With DD-RSH-CAM with spin-orbit coupling, we obtain for Ba3Sr4O7 (space group R-3m) a calculated excess of the least direct gap over the band gap by DD-RSH-CAM of 0.00 eV.